At the PBEsol level, a 2D sheet of ordered GaTe<sub>0.5</sub>Se<sub>0.5</sub> (+1% in-plane biaxial strain) shows a frequency of the lowest Γ-point optical mode (negative values denote imaginary frequencies) of 47.96 cm⁻¹. According to PET-OMat-S (machine-learned potential), Al<sub>4</sub>CuRu (P4/nmm) (biaxial ε<sub>∥</sub> = +2%, (001) plane) has a frequency of the lowest Γ-point optical mode (negative values denote imaginary frequencies) of -45.48 cm⁻¹. At the MACE-MPA-0 (machine-learned potential) level, Mn2RuPtSb2 (Pmn21) shows a frequency of the lowest Γ-point optical mode (negative values denote imaginary frequencies) of 31.37 cm⁻¹. According to SevenNet-0 (machine-learned potential), ordered TiTe<sub>0.25</sub>Se<sub>0.75</sub> (P-6m2) has a frequency of the lowest Γ-point optical mode (negative values denote imaginary frequencies) of 73.13 cm⁻¹.